Calculated properties

According to r²SCAN, an O vacancy with 2 H added, near the interface between amorphous SiO2 and the amorphous InGaZnO4 beneath it (model 2) (1.7 Å from interface 1 on the amorphous SiO2 side) (remark: one site in one model; the passivant doesn't stay bonded at the defect; its depth differs with its charge; this method missed its lab check) has a O-H bond length (charge state +4) of 1.017 Å, a harmonic O-H stretch wavenumber (charge state +4) of 2715 cm-1 and a harmonic O-D stretch wavenumber (charge state +4) of 1977 cm-1.
At the r²SCAN level, a V_O + NH complex near the a-HfO2/a-In2O3 interface (0.6 Å from interface 1 on the amorphous In2O3 side) (remark: one site in one model; the passivant doesn't stay bonded at the defect; this method missed its lab check) shows a O-H bond length (charge state +4) of 0.982 Å, a harmonic O-H stretch wavenumber (charge state +4) of 3416 cm-1, an anharmonic O-H stretch wavenumber (charge state +4) of 3143 cm-1, a harmonic O-D stretch wavenumber (charge state +4) of 2487 cm-1 and an anharmonic O-D stretch wavenumber (charge state +4) of 2344 cm-1.
According to r²SCAN, an O vacancy with added H near the interface of amorphous HfO2 on amorphous In3GaZn2O8 (1.2 Å into the amorphous In3GaZn2O8 from interface 1) (remark: one site in one model; the passivant doesn't stay bonded at the defect; its depth differs with its charge; this method missed its lab check) has a O-H bond length (charge state +3) of 0.969 Å, a harmonic O-H stretch wavenumber (charge state +3) of 3704 cm-1, an anharmonic O-H stretch wavenumber (charge state +3) of 3525 cm-1, a harmonic O-D stretch wavenumber (charge state +3) of 2697 cm-1 and an anharmonic O-D stretch wavenumber (charge state +3) of 2601 cm-1.
According to r²SCAN, Zn-site Ti with added H close to the a-Al2O3/a-InGaZn4O7 interface (2.3 Å from interface 1 on the amorphous InGaZn4O7 side) (remark: one site in one model; this method missed its lab check) has a O-H bond length (charge state +3) of 0.968 Å, a harmonic O-H stretch wavenumber (charge state +3) of 3715 cm-1, an anharmonic O-H stretch wavenumber (charge state +3) of 3534 cm-1, a harmonic O-D stretch wavenumber (charge state +3) of 2704 cm-1 and an anharmonic O-D stretch wavenumber (charge state +3) of 2608 cm-1.
At the r²SCAN level, O vacancy with 2 added H atoms near the amorphous Al2O3/amorphous In3GaZn2O8 interface (2.6 Å from interface 1 on the amorphous In3GaZn2O8 side) (remark: one site in one model; the passivant doesn't stay bonded at the defect; the defect moves or rebonds away from this site; this method missed its lab check) shows a O-H bond length (charge state +4) of 1.039 Å, a harmonic O-H stretch wavenumber (charge state +4) of 2279 cm-1, an anharmonic O-H stretch wavenumber (charge state +4) of 1641 cm-1, a harmonic O-D stretch wavenumber (charge state +4) of 1659 cm-1 and an anharmonic O-D stretch wavenumber (charge state +4) of 1277 cm-1.
According to r²SCAN, a Zn vacancy plus added H near the amorphous HfO2/amorphous InGaZn4O7 interface (2.2 Å from interface 1 on the amorphous InGaZn4O7 side) (remark: one site in one model; the passivant doesn't stay bonded at the defect; its depth differs with its charge; this method missed its lab check) has a O-H bond length (charge state -1) of 1.020 Å, a harmonic O-H stretch wavenumber (charge state -1) of 2599 cm-1, an anharmonic O-H stretch wavenumber (charge state -1) of 1991 cm-1, a harmonic O-D stretch wavenumber (charge state -1) of 1892 cm-1 and an anharmonic O-D stretch wavenumber (charge state -1) of 1571 cm-1.
According to r²SCAN, Ga-site Al with added H close to the a-Al2O3/a-InGa3Zn2O8 interface (0.3 Å from interface 1 on the amorphous InGa3Zn2O8 side) (remark: one site in one model; this method missed its lab check) has a O-H bond length (charge state +1) of 0.996 Å, a harmonic O-H stretch wavenumber (charge state +1) of 3155 cm-1, an anharmonic O-H stretch wavenumber (charge state +1) of 2832 cm-1, a harmonic O-D stretch wavenumber (charge state +1) of 2297 cm-1 and an anharmonic O-D stretch wavenumber (charge state +1) of 2128 cm-1.